PET-MAD-S 1.6 (machine-learned potential) predicts that F6 Lu1 Sc1 (space group P2/m, monoclinic) has a min. optical phonon freq. at Γ (imag. as negative) of -81.69 cm⁻¹.